Calculated properties

Within r²SCAN+rVV10, ordered CdSe0.8S0.2 (space group Imm2) is found to have a computed E_g (direct) of 1.07 eV.
LiRhAl2 (space group Fm-3m) was studied in r2SCAN, where its calculated density equals 5.05 g/cc, its ΔE vs. competing phases equals -30 meV per atom, its cohesive energy per atom equals 4.29 eV atom⁻¹ and its Fermi-level density of states equals 0.35 per eV per atom.
TlY(BO3)2 (space group R-3) was studied in HSE06, where its magnetic moment equals 0.00 Bohr magnetons per atom.
Within RPBE, MgCuZn (space group Imma) is found to have an adsorption energy of atomic nitrogen at the GGA-RPBE level of 0.29 eV.